FrH2Cl3 (C2/c) by r2SCAN+rVV10 → per-atom electron population of the occupied H(1s) states 0.5, mean energy of the filled hydrogen 1s states measured from the valence band edge -4.80 eV, per-atom electron population of the occupied Cl(3p) states 5.5, mean energy of the filled chlorine 3p states measured from the valence band edge -1.31 eV
K2Pd(CN)4 (P21/c) by r²SCAN → CBM effective mass 2.30 m0